When Sc4Ta2C5 (space group P-3m1) is calculated with DFT (r2SCAN), the formation energy is -0.7 eV per atom.
When RuSrH$_{8}$ (space group #119) is calculated with DFT (r2SCAN), the net magnetic moment is 0.0 μB per atom.
When Sn$_{2}$AsTe (space group #10) is calculated with r2SCAN+rVV10, the formation energy is -0.1 eV per atom.
When Li$_{2}$La$_{8}$Si$_{6}$O$_{26}$ (space group #174) is calculated with DFT (r2SCAN), the depth of the self-trapped hole's level is 2.93 eV and the hole self-trapping energy is 1.36 eV.
When the (211) surface of NiZnP (space group P4/nmm) (no spin) is calculated with DFT (r2SCAN), the work function is 4.8 eV.
We ran DFT (r2SCAN) on Ta$_{2}$NaCs$_{2}$As$_{4}$O$_{12}$Cl (space group #203) and found that its formation energy is -2.0 eV per atom.
When Mo$_{9}$Be$_{4}$Li$_{6}$NaSi$_{14}$N$_{36}$ (space group #38) is calculated with r2SCAN+rVV10, the volume is 10 Å³ per atom.
We ran DFT (r2SCAN) on Rh$_{5}$Ge$_{3}$(0001) (space group #164) (terminated at a different atomic plane) and found that its surface energy is 1.4 J/m².
We ran DFT (r2SCAN) on IrBa$_{2}$O$_{3}$ (space group #71) and found that its shear modulus is 52 GPa and its Young's modulus is 134 GPa.
We ran DFT (r2SCAN) on a (100)-oriented surface of rhodium(III) fluoride (RhF$_{3}$) (space group #221) and found that its work function is 7.7 eV.
When Sn$_{3}$Mg$_{3}$Sb$_{2}$I$_{12}$ (space group #156) is calculated with hybrid DFT (HSE06), the calculated least direct gap is 1.32 eV.
When HgBe$_{12}$Ni$_{16}$KSe$_{4}$ (space group #123) is calculated with DFT (r2SCAN), the formation energy is -0.4 eV per atom.
We ran r2SCAN+rVV10 on In$_{2}$AgAsSe$_{2}$ (space group #119) and found that its formation energy is -0.4 eV per atom.
When rubidium tetrachloroaurate(III) (RbAuCl$_{4}$) (space group #15) is calculated with r2SCAN+rVV10, the net magnetic moment is 0.0 μB per atom.
We ran r2SCAN+U ΔSCF, scaled to measurement on LiSr3Ca2YMg11N12 (space group Cm) and found that its estimated energy of Ce³⁺'s lowest 4f-5d absorption is 1.82 eV.
When Na7Ga9S16 (space group P1) is calculated with hybrid DFT (HSE06), the calculated least direct gap is 3.26 eV and the calculated band gap with spin-orbit coupling is 3.03 eV.
When InPt(20$\bar{2}$1) (space group #194) is calculated with DFT (r2SCAN), the work function is 4.3 eV.
We ran r2SCAN+rVV10 on HfAgRbTe$_{2}$S (space group #11) and found that its net magnetic moment is 0.0 μB per atom.
When the (0001) surface of Ta2CSe (space group R-3m) is calculated with DFT (r2SCAN), the work function is 5.2 eV.
We ran r2SCAN+rVV10 on W$_{2}$CuLa$_{6}$O$_{13}$Cl$_{5}$ (space group #2) and found that its density is 6.63 g/cm³, its energy above competing phases is 39 meV/atom and its cohesive energy is 6.45 eV/atom.
When W$_{3}$Ti(111) (space group #225) is calculated with DFT (r2SCAN), the surface energy is 3.3 J/m².
When Hf$_{4}$U$_{3}$P$_{8}$ (space group #166) is calculated with DFT (r2SCAN), the shear modulus is 66 GPa and the Young's modulus is 162 GPa.
We ran DFT (r2SCAN) on a (110)-oriented surface of tripotassium orthovanadate (K$_{3}$VO$_{4}$) (space group #198) and found that its ionization potential is 5.3 eV.
When Ba8As2Se5 (space group I4/mmm) is calculated with HSE06+D3, the density is 4.87 g/cm³ and the energy above competing phases is 126 meV/atom.